Calculated properties

Formula; Symmetry; System; Theory; Remark; Result; measured
AlNbO₄; Cmcm, orthorhombic; -; DFT-PBE; -; "density 4.17 g/cm3; formation energy ΔEcp relative to the most competing phases 140 meV/atom; cohesive energy 6.51 eV/atom"; -
Li₃BiN₂; P3̄m1, trigonal; -; DFT (r2SCAN); -; net magnetic moment μ 0.00 μB/atom; -
TiPtSi; F4̄3m, cubic; -; DFT (r2SCAN); -; "density 8.91 g/cm3; formation energy ΔEcp relative to the most competing phases 12 meV/atom; cohesive energy 6.07 eV/atom"; -
SrPtSn; Pnma, orthorhombic; -; DFT (r2SCAN); -; B0 77 GPa; -
Pb₂Ge₅O₁₂; R3̄, rhombohedral; -; r2SCAN+rVV10; -; B0 51 GPa; -
Na₂WCl₆; P2₁/c, monoclinic; -; r2SCAN+U; -; "current spin polarization along the optimal direction 0.0 %; maximum altermagnetic spin splitting 0.00 eV; avg. altermagnetic splitting ΔE_avg 0.000 eV; energy by which the lowest altermagnetic ordering is favored over its best non-AM competitor -1.0 meV per magnetic atom"; -
LiTlTe; Pnma, orthorhombic; -; r2SCAN+rVV10; -; "density 6.93 g/cm3; cohesive energy 2.90 eV/atom"; -
Pb2ZnF6; Cmce; -; DFT (r2SCAN); -; net magnetic moment μ 0.00 μB/atom; -
Cs₅GdS₄; P4̄2c, tetragonal; -; DFT-PBE; -; calculated minimum direct energy gap 2.10 eV; -
orthorhombic Sb₂O₃; Pccn, orthorhombic; -; r2SCAN+rVV10; -; "density 5.94 g/cm3; formation energy ΔEcp relative to the most competing phases -35 meV/atom; cohesive energy 4.28 eV/atom"; "density = 5.7 g/cm³ (orthorhombic, approximate); Sb2O3 (phase not stated): cohesive energy = 4.0547 eV per atom (0 K)"
Sr2NbHO3; Immm; -; DFT (r2SCAN); -; volume per atom 14.2 Å^3/atom; -
Cs₂Li₃CrTe₄; P2₁/m, monoclinic; -; DFT (r2SCAN); -; volume per atom 32.1 Å^3/atom; -
(As₄S₄)₂(SCl₂); P1, triclinic; -; r2SCAN+rVV10; -; volume per atom 26.6 Å^3/atom; -
HfMnSi₂; Pbam, orthorhombic; -; DFT (r2SCAN); -; "largest atomic magnetic moment 2.10 μB; volume magnetization μ0M 0.00 T; absolute DOS spin polarization at EF 0.0 %; min(E_non-FM) − EFM -39 meV per magnetic atom"; -
SbAsSe3; R3m; -; r2SCAN+rVV10; -; "density 5.75 g/cm3; cohesive energy 2.96 eV/atom"; -
Mg₃Nb₆O₁₁; P3̄m1, trigonal; -; DFT-PBE; -; calculated minimum direct energy gap 0.74 eV; -
TlMnO₂; C2/m, monoclinic; -; r2SCAN+U+rVV10; -; volume per atom 13.6 Å^3/atom; -
Na₂AgAs; Cmcm, orthorhombic; -; hybrid DFT (HSE06); -; calculated minimum direct energy gap 1.25 eV; -
Fe4BN4; I-4; -; DFT (r2SCAN); -; "largest atomic magnetic moment 2.84 μB; volume magnetization μ0M 0.00 T; absolute DOS spin polarization at EF 0.0 %; min(E_non-FM) − EFM -258 meV per magnetic atom"; -
B2 CsCl; -; -; r2SCAN+rVV10; -; B0 21 GPa; bulk modulus = 18.2 GPa (isothermal, zero pressure)
Ag2HgO2; P41212; -; DFT (r2SCAN); -; calculated bandgap energy 0.69 eV; -
hcp Ru; P6₃/mmc, hexagonal; (101̄1) facet; DFT (r2SCAN); -; surface formation energy 3.16 J/m^2; -
CaNi₂Zn₃; P6/mmm, hexagonal; -; DFT (r2SCAN); -; B0 100 GPa; -
LiAsSeS; Cc, monoclinic; -; r2SCAN+D4; -; net magnetic moment μ 0.00 μB/atom; -
SmLuO₃; Cm, monoclinic; -; DFT-PBE; 4f moments left out; net magnetic moment μ 0.00 μB/atom; -
Cs₂HfW₃O₁₂; R3̄m, rhombohedral; -; hybrid DFT (HSE06); -; calculated minimum direct energy gap 4.03 eV; -
La₂Sc₂Pd₉Al₆; R3̄m, rhombohedral; -; DFT-PBE; -; ΔEf -0.83 eV/atom; -
PbBiO₂F; Pmn2₁, orthorhombic; -; hybrid DFT (HSE06); -; calculated minimum direct energy gap 3.16 eV; -
U4O4Te3; I4/mmm; -; DFT (r2SCAN); -; "density 9.95 g/cm3; cohesive energy 6.20 eV/atom; total density of states (TDOS) at EF 0.27 per eV per atom"; -
Cs₄Rb₃Ni₂F₁₁; I4mm, tetragonal; -; r2SCAN+U; -; net magnetic moment μ 0.00 μB/atom; -
Cs2O; Pnnm; -; DFT-PBE; -; "density 4.33 g/cm3; formation energy ΔEcp relative to the most competing phases 66 meV/atom; cohesive energy 2.43 eV/atom"; "Cs2O (CdI2 type): cohesive energy = 173 kcal/mol; Cs2O (R-3m): density = 4.65 g/cm³"
Rb₃NiO₃; P4₂nm, tetragonal; -; DFT (r2SCAN); -; calculated minimum direct energy gap 0.63 eV; -